DFT results

Al2In4Sb3As3 (No. 115), (001)-plane biaxial strain: +1.2% by HSE06 => threshold energy for strong absorption (10 per micrometer) 1.891 eV, R(589 nm) 36.81 %, 589 nm refractive index 3.927, 193 nm refractive index 1.013, k (193 nm) 2.433
In2BiLaO6 (No. 31), (010)-plane biaxial strain: -1% by HSE06 => threshold energy for strong absorption (10 per micrometer) 4.603 eV, R(589 nm) 15.85 %, 589 nm refractive index 2.323, k (589 nm) 0.000, 193 nm refractive index 2.647, k (193 nm) 1.290